Within G0W0@ωB97X-D3(BJ)//ωB97X-D3(BJ), gaseous NbOBr (name: bromooxoniobium) (remark: not checked against measurements) is found to have an electron binding energy of occupied level 1, numbered downward from the highest with degenerate levels taken together of 8.0 eV, an electron binding energy of occupied level 2, numbered downward from the highest with degenerate levels taken together of 8.0 eV, an electron binding energy of occupied level 3, numbered downward from the highest with degenerate levels taken together of 10.5 eV, an electron binding energy of occupied level 4, numbered downward from the highest with degenerate levels taken together of 10.6 eV, an electron binding energy of occupied level 5, numbered downward from the highest with degenerate levels taken together of 10.9 eV and an electron binding energy of occupied level 6, numbered downward from the highest with degenerate levels taken together of 11.4 eV. Within r2SCAN + T-matrix and Boltzmann transport, the Rh_Zn defect in ZnO (neutral charge state, spin moment 3 μB, defect density 1×10²⁰ cm⁻³) (remark: this method missed its lab check; leaves out scattering by the defect's spin or reorientation; the longest shear waves are probably too slow) is found to have an average defect scattering rate of 0.5 THz phonons from the force-constant difference alone of 0.053 ns⁻¹ and an average defect scattering rate of 1 THz phonons from the force-constant difference alone of 0.74 ns⁻¹. Within DD-PBE0 on HSE06 geometries, Sr_Hf-W_Hf in ordered Hf0.5Zr0.5O2 (#7) (polar orthorhombic phase, Hf and Zr in alternate (001) planes, charge +1, spin 1/2, about C1 symmetry, nucleus: Zr with 7 O at 2.03 to 2.29 Å, 4.02 Å from the atom with the most spin) (remark: this charge is never the stable one; the isotropic part lacks core polarization) is found to have a ⁹¹Zr anisotropic hyperfine coupling constant b (A∥ = a + 2b) of -5.19 MHz. An N vacancy (charge +1; 4.6 Å into the amorphous Si2N2O from the interface; nearest its centre are N at 1.5 Å, Si at 1.7 Å and Si at 1.9 Å) in a stack of Si2N2O on Si(001) was studied in PBEsol on HSE06 geometries (remark: atoms' shifts narrowly missed their lab check; one small model of the interface), where its defect-induced initial-state N 1s core-level shift for one atom 1.5 Å from the defect center equals 1.19 eV, its defect-induced initial-state Si 2p core-level shift for one atom 1.7 Å from the defect center equals 0.33 eV, its initial-state Si 2p core-level shift (CLS) in binding energy due to the defect for a single atom at 1.9 Å from its centre (lower in value of 2 inequivalent sites there) equals 0.04 eV, its defect-induced Si 2p core-level binding energy shift (initial-state approximation, single atom at 1.9 Å from the defect centre, higher-valued of 2 groups there) equals 0.46 eV, its initial-state N 1s core-level shift (CLS) in binding energy due to the defect for a single atom at 2.7 Å from its centre (lower in value of 2 inequivalent sites there) equals 0.25 eV and its defect-induced N 1s core-level binding energy shift (initial-state approximation, single atom at 2.7 Å from the defect centre, higher-valued of 2 groups there) equals 0.74 eV. the reaction Al(CH3)3* → Al(CH3)2* + CH3* on Ru(10-15) precovered with 7.4 CH3 per nm² (1.35 nm² cell) was studied in harmonic transition-state theory on optB88-vdW//rev-vdW-DF2 (remark: the same calculation in rev-vdW-DF2 missed its lab check on clean surfaces' barriers; a bond is so stretched that an adsorbate may be little more than its pieces; the layer rearranges into a higher form than its reference, and a lower one may exist; an adsorbed state may be short-lived; may be too fast, as any rise to the separated fragments isn't counted), where its log10 of the forward rate constant in s⁻¹ at 200 °C equals 11.4, its log10 of the forward rate constant in s⁻¹ at 300 °C equals 11.6 and its log10 of the forward rate constant in s⁻¹ at 400 °C equals 11.8. An In atom (bonded to 5 O and 1 H; to 5 O without the defect; 1.88 Å from the defect) at interstitial H (charge -1; as H on metal; nearest metals In at 1.9 Å, In at 1.9 Å, In at 3.1 Å, In at 3.3 Å and Zn at 3.4 Å) in amorphous In-Zn oxide (In:Zn = 5:1) was studied in r²SCAN (remark: such values missed their lab check, which had only other elements; a learned potential made the glass; usually not the lowest form at this charge), where its ¹¹⁵In quadrupolar coupling constant C_Q equals -197 MHz and its electric field gradient asymmetry parameter equals 0.33. Within rev-vdW-DF2, the transition state for Cl diffusion into Co/Si-terminated CoSi(100) (1.3 chlorine atoms per square nanometre, between its most stable site on the surface and its most stable site 2.15 to 4.3 Å down) (remark: the saddle leads to a state with a displaced host atom) is found to have a height of the chlorine atom over the uppermost atoms of the pristine surface of -3.51 angstrom, a nearest-neighbor Cl–Co distance of 2.00 angstrom, a nearest-neighbor Cl–Si distance of 2.08 angstrom and a q_Bader(Cl) of -1.00 e. Within r²SCAN, InN (P63mc) with C on 1.39% of the In sites (4.5×10²⁰ cm⁻³) (periodic array of neutral dopants, at the undoped r2SCAN lattice, site symmetry m) (remark: the same calculation in HSE06 missed its lab check) is found to have a [m_opt(SOC) − m_opt(no SOC)]/m_opt(no SOC) for the rigid-band pristine host with the same number of electrons of 0.0 %.